DFT results

formula	symmetry	system	functional	remark	substitution energy [eV]
BaLaZn2Si2	P-3m1, #164	Ga on the Zn site, substituted fraction x = 1/8	r2SCAN	-	-0.35
Zr3AlC2 MAX phase	-	Mo on the Al site, substituted fraction x = 1/6	PBEsol	-	2.15
AgCuAu2Sn2	C2/m	Pd substituting for Ag, 1 in 6	SevenNet-l3i5 (machine-learned potential)	-	-0.69
Si2Se	-	Bi on the Se site in a sheet, substituted fraction x = 1/16	HSE06	-	1.47
MoAl4	Cm, #8	Sn on the Al site (site 6 of 7), substituted fraction x = 1/24	HSE06	-	0.69
Zr5Fe2Pd	I4/mcm	Mo substituting for Fe, 1 in 8	PBEsol	-	0.98
ScIr2In	P4/mmm, #123	Ag on the Ir site, substituted fraction x = 1/16	MACE-MPA-0 (machine-learned potential)	-	0.98
Cs3LaI6	P42/m, #84	Br on the I site (5-fold site), substituted fraction x = 1/24	r2SCAN	-	-0.52
Sr2CuGa	R3m, #160	Na on the Sr site (site 1 of 2), substituted fraction x = 1/14	r2SCAN	-	0.75
Cu4GaP10	R3m	Li substituting for Cu (6-fold site), 1 in 8	PET-OMat-S (machine-learned potential)	-	-0.66
Bi2OS2	Ibam, #72	Pb on the Bi site, substituted fraction x = 1/12	PET-OMat-S+D3(BJ) (machine-learned potential)	-	0.23
Zn2GaNO2	Cmc21, #36	Pb on the Ga site, substituted fraction x = 1/6	MACE-MPA-0+D3(BJ) (machine-learned potential)	-	3.23
tetragonal Pb3O4	-	As on the Pb site (6-fold site), substituted fraction x = 1/12	r2SCAN	-	-0.29
VSe	Cmcm, #63	Fe on the vanadium site, substituted fraction x = 1/16	PBEsol	-	1.10
ordered TiIn0.5Al0.5	P4/mmm, #123	Nb on the Ti site, substituted fraction x = 1/16	PBEsol	-	0.24
Ba3Mg2Al7	R-3m, #166	Hg on the Al site (6-fold site), substituted fraction x = 1/28	PBEsol	doubtful	-0.27
Pd9Cu2Zn	P4/mmm, #123	Cd on the Zn site, substituted fraction x = 1/4	r2SCAN	-	0.27
Ta2Co	I4/mcm, #140	As on the Co site, substituted fraction x = 1/8	r2SCAN	-	-1.19
La2Ag3Cu2	C2/m	Pb substituting for Ag (11-fold site), 1 in 12	SevenNet-l3i5 (machine-learned potential)	-	-0.10
Sc4CuC2Sb	P-6m2, #187	Pb on the Sb site, substituted fraction x = 1/4	HSE06	doubtful: the cells may differ in a second way, such as a distortion that only some of them made, so their differences needn't come from the stated change	0.43
Ca2Pd3Zn	R-3m, #166	Y on the Ca site, substituted fraction x = 1/8	LDA	doubtful: it includes the strain energy of another functional's geometry	-0.19
Y2ZrO5	C2/c, #15	N on the O site (site 3 of 3), substituted fraction x = 1/20	MACE-MPA-0 (machine-learned potential)	-	4.72
HfSnTe4	P3m1, #156	Al on the Sn site, substituted fraction x = 1/4	r²SCAN+D3(BJ)	-	-0.54
Ba5Ga5Si	P-6m2, #187	Sn on the Si site, substituted fraction x = 1/4	r2SCAN	-	-1.15